Calculated properties

| formula | case | method | remark | outgoing angle of the reflected argon atom with respect to the surface normal [°] | angle between the incoming and outgoing velocity vectors of the reflected argon [°] | exit angle of the CH3 ejected from the front (from the normal) [degrees] |
|---|---|---|---|---|---|---|
| amorphous SiO2 with 2.1 OSiMe3/nm² and 2.1 OH/nm² | one impact of a neutral 25 eV Ar atom, θ = 0°, impact point 0.1 Å from the uppermost Si atom, impact parameters 1.55 Å and 1.67 Å to two H atoms at +1.8 Å and +1.9 Å relative to the top, Ts = 0 K | r2SCAN molecular dynamics | not checked against measurements; one trajectory, not a mean; a learned potential made the glass | 28 | 152 | 12 |